crystal  space group  system  functional  remark  result
CuAl3Te5  P1  (12-1) surface  r2SCAN+rVV10  may be polar  surface energy 0.54 J/m²
triclinic CrV<sub>3</sub>O<sub>7</sub>  P-1  -  r2SCAN+U fit to orders  -  Curie-Weiss temperature by the fit to orders 81 K; mean-field Curie temperature by the fit to orders 198 K
Li2CuVO4  Pc  -  r2SCAN+U  -  density 3.70 g/cm³; energy above competing phases 23 meV/atom
cubic TaFe<sub>2</sub>Rh  Fm-3m  -  r2SCAN  -  formation energy -0.10 eV per atom
cubic ordered Sc<sub>0.5</sub>In<sub>0.5</sub>N  Fd-3m  -  r2SCAN  -  density 6.49 g/cm³; energy above competing phases 119 meV/atom; cohesive energy 5.02 eV/atom
orthorhombic Ba<sub>2</sub>CrS<sub>4</sub>  Pnma  -  r2SCAN  the magnetic order is undecided  net magnetic moment 0.29 μB per atom
triclinic Si<sub>3</sub>B<sub>22</sub>C<sub>4</sub>  P1  -  r2SCAN  -  formation energy -0.04 eV per atom
NaAuHfO3  P21/c  -  r2SCAN  -  net magnetic moment 0.00 μB per atom
orthorhombic Ga<sub>2</sub>GeTe<sub>4</sub>  Pnma  -  r2SCAN+rVV10  -  formation energy -0.18 eV per atom
Cr5B4  Pnma  -  r2SCAN  -  density 6.30 g/cm³; energy above competing phases 88 meV/atom; cohesive energy 4.98 eV/atom; states at Fermi level 0.61 per eV per atom
TiCrB4  Immm  -  r2SCAN  -  formation energy -0.71 eV per atom
monoclinic Rb<sub>6</sub>Cu<sub>4</sub>Pd<sub>5</sub>S<sub>12</sub>  C2/m  -  r2SCAN+rVV10  -  gain of a spin spiral over the lowest collinear order 0.0 meV per magnetic atom; twist of the spin spiral 0 ° per nm; angle from collinear of the spiral's nearest spins that turn 0.00 °; share of a twist's cost that competing couplings take away 15 %